First-principles data

| formula | system | theory | remark | result |
|---|---|---|---|---|
| gas-phase reaction Ga(SiCl3)Cl2 → GaCl2 + SiCl3 | - | ωB97M-V//PBE0-D3(BJ) | not checked against measurements | BDE_298 276.9 kJ/mol; ΔGr at 298 K and 1 bar 227 kJ/mol; ΔGr at 500 K and 1 bar 190 kJ/mol; ΔGr at 700 K and 1 bar 153 kJ/mol |
| gas-phase reaction Ru(allyl)2(cod) → Ru(allyl)(cod) + allyl | cod: 1,5-cyclooctadiene | PBE0-D3(BJ) | not checked against measurements | BDE_298 229.1 kJ/mol; entropy of reaction, ΔS_rxn (T = 298 K, P = 1 bar) 231 J/(mol K) |
| gas-phase reaction WF5(NH2) → WF5 + NH2 | - | r²SCAN-D4//PBE0-D3(BJ) | not checked against measurements | BDE_298 347.3 kJ/mol |
| gas-phase reaction Re(CF3)(CO)5 → Re(CF3)(CO)4 + CO | - | r²SCAN-D4//PBE0-D3(BJ) | not checked against measurements | BDE_298 176.2 kJ/mol |
| gas-phase reaction AlH2(hmds) → AlH2 + hmds | hmds: bis(trimethylsilyl)amido | CCSD(T)//PBE0-D3(BJ) | not checked against measurements | BDE_298 471.7 kJ/mol |
| gas-phase reaction AlCl2(NHMe) → AlCl2 + NHMe | - | ωB97M(2)//PBE0-D3(BJ) | not checked against measurements | BDE_298 419.3 kJ/mol |
| gas-phase reaction Zn(allyl)Cl → ZnCl + allyl | - | ωB97M-V//PBE0-D3(BJ) | not checked against measurements | BDE_298 241.7 kJ/mol; ΔGr at 298 K and 1 bar 198 kJ/mol; ΔGr at 500 K and 1 bar 167 kJ/mol; ΔGr at 700 K and 1 bar 136 kJ/mol |
| gas-phase reaction BH3(NMe3) → BH3 + NMe3 | - | PBE0-D3(BJ) | this method missed its lab check | BDE_298 160.6 kJ/mol; entropy of reaction, ΔS_rxn (T = 298 K, P = 1 bar) 161 J/(mol K) |
| gas-phase reaction GaMe2(OPh) → GaMe2 + OPh | - | ωB97M-V//PBE0-D3(BJ) | not checked against measurements | BDE_298 339.2 kJ/mol; ΔGr at 298 K and 1 bar 288 kJ/mol; ΔGr at 500 K and 1 bar 251 kJ/mol; ΔGr at 700 K and 1 bar 213 kJ/mol |
| the gas-phase reaction SnCl3(NEt2) → SnCl3 + NEt2 | - | ωB97M(2)//PBE0-D3(BJ) | not checked against measurements | BDE_298 259.5 kJ/mol |
| gas-phase reaction MgCp2(CO) → MgCp2 + CO | - | PBE0-D3(BJ) | not checked against measurements; a ligand is only loosely held | BDE_298 5.0 kJ/mol; entropy of reaction, ΔS_rxn (T = 298 K, P = 1 bar) 83 J/(mol K) |
| gas-phase reaction Sr(triaz)2 → Sr(triaz) + triaz | triaz: 1,3-diisopropyltriazenido | r²SCAN-D4//PBE0-D3(BJ) | not checked against measurements | BDE_298 368.4 kJ/mol |
| gas-phase reaction Mg(Me-amd)2 → Mg(Me-amd) + Me-amd | Me-amd: N,N'-dimethylacetamidinato | PBE0-D3(BJ) | not checked against measurements | BDE_298 410.5 kJ/mol; entropy of reaction, ΔS_rxn (T = 298 K, P = 1 bar) 194 J/(mol K) |
| gas-phase reaction LiBr → Li + Br | - | ωB97M(2)//PBE0-D3(BJ) | not checked against measurements | BDE_298 405.4 kJ/mol |
| the gas-phase reaction SiMe3Br → SiMe3 + Br | - | r²SCAN-D4//PBE0-D3(BJ) | - | BDE_298 410.6 kJ/mol |
| gas-phase reaction CoI(CO)4 → Co(CO)4 + I | - | CCSD(T)//PBE0-D3(BJ) | a large T1 diagnostic | BDE_298 166.9 kJ/mol |
| gas-phase reaction AlH2(NHtBu) → AlH2 + NHtBu | - | ωB97M-V//PBE0-D3(BJ) | not checked against measurements | BDE_298 435.1 kJ/mol; ΔGr at 298 K and 1 bar 383 kJ/mol; ΔGr at 500 K and 1 bar 346 kJ/mol; ΔGr at 700 K and 1 bar 310 kJ/mol |
| the gas-phase reaction ZrF(OH)3 → Zr(OH)3 + F | - | ωB97M-V//PBE0-D3(BJ) | not checked against measurements | BDE_298 647.2 kJ/mol; ΔGr at 298 K and 1 bar 608 kJ/mol; ΔGr at 500 K and 1 bar 583 kJ/mol; ΔGr at 700 K and 1 bar 558 kJ/mol |
| gas-phase reaction Mn(C5Me5)2 → Mn(C5Me5) + C5Me5 | - | PBE0-D3(BJ) | not checked against measurements; the functionals disagree widely | BDE_298 267.3 kJ/mol; entropy of reaction, ΔS_rxn (T = 298 K, P = 1 bar) 253 J/(mol K) |
| gas-phase reaction GeH3I → GeH3 + I | - | ωB97M-V//PBE0-D3(BJ) | - | BDE_298 263.3 kJ/mol; ΔGr at 298 K and 1 bar 226 kJ/mol; ΔGr at 500 K and 1 bar 200 kJ/mol; ΔGr at 700 K and 1 bar 174 kJ/mol |
| the gas-phase reaction IrCp(CO)(PEt3) → IrCp(CO) + PEt3 | - | CCSD(T)//PBE0-D3(BJ) | not checked against measurements; a ground state's spin is unsure | BDE_298 322.8 kJ/mol |
| the gas-phase reaction AlCl2(NEtMe) → AlCl(NEtMe) + Cl | - | ωB97M(2)//PBE0-D3(BJ) | not checked against measurements | BDE_298 494.5 kJ/mol |
| gas-phase reaction AlH3(NEtMe2) → AlH2(NEtMe2) + H | - | ωB97M-V//PBE0-D3(BJ) | not checked against measurements | BDE_298 380.0 kJ/mol; ΔGr at 298 K and 1 bar 345 kJ/mol; ΔGr at 500 K and 1 bar 321 kJ/mol; ΔGr at 700 K and 1 bar 295 kJ/mol |
| the gas-phase reaction BCl2(NEt2) → BCl(NEt2) + Cl | - | ωB97M-V//PBE0-D3(BJ) | not checked against measurements | BDE_298 514.0 kJ/mol; ΔGr at 298 K and 1 bar 469 kJ/mol; ΔGr at 500 K and 1 bar 438 kJ/mol; ΔGr at 700 K and 1 bar 406 kJ/mol |
| the gas-phase reaction Ga(vinyl)3 → Ga(vinyl)2 + vinyl | - | r²SCAN-D4//PBE0-D3(BJ) | not checked against measurements | BDE_298 331.1 kJ/mol |
| the gas-phase reaction TeMe(NiPr2) → TeMe + NiPr2 | - | PBE0-D3(BJ) | not checked against measurements; spin-orbit coupling is treated only roughly | BDE_298 161.1 kJ/mol; entropy of reaction, ΔS_rxn (T = 298 K, P = 1 bar) 182 J/(mol K) |
| gas-phase reaction Ir(EtCp)(cod) → Ir(cod) + EtCp | cod: 1,5-cyclooctadiene | ωB97M(2)//PBE0-D3(BJ) | not checked against measurements; far from the other functionals | BDE_298 516.9 kJ/mol |
| the gas-phase reaction GeMe3(OEt) → GeMe2(OEt) + Me | - | r²SCAN-D4//PBE0-D3(BJ) | - | BDE_298 307.0 kJ/mol |
| gas-phase reaction AuMe3(NH3) → AuMe3 + NH3 | - | PBE0-D3(BJ) | this method missed its lab check | BDE_298 111.7 kJ/mol; entropy of reaction, ΔS_rxn (T = 298 K, P = 1 bar) 148 J/(mol K) |
| the gas-phase reaction Ta(CF3)F4 → TaF4 + CF3 | - | CCSD(T)//PBE0-D3(BJ) | - | BDE_298 258.5 kJ/mol |
| gas-phase reaction SiCl4(AsH3) → SiCl4 + AsH3 | - | CCSD(T)//PBE0-D3(BJ) | not checked against measurements; a ligand is only loosely held | BDE_298 2.6 kJ/mol |
| gas-phase reaction Ga(OSiMe3)3 → Ga(OSiMe3)2 + OSiMe3 | - | CCSD(T)//PBE0-D3(BJ) | not checked against measurements | BDE_298 463.6 kJ/mol |